* Ge5Te2S8 [I-4], neutral germanium monovacancy, Ge-rich conditions: r2SCAN energy of formation 1.04 eV